Simulation summary

When a 2D sheet of GeGaSbTe<sub>4</sub> in R3m (1-layer) is calculated with DFT-r2SCAN (remark: doubtful), the D(E) averaged from about 0.2 eV below to about 0.2 eV above E<sub>F</sub> is 0.582 states/eV per atom.
When the (110) surface of TiNbSi4 in F222 (8.3 Å film) is calculated with PW91, the D(E) averaged from about 0.2 eV below to about 0.2 eV above E<sub>F</sub> is 0.476 states/eV per atom.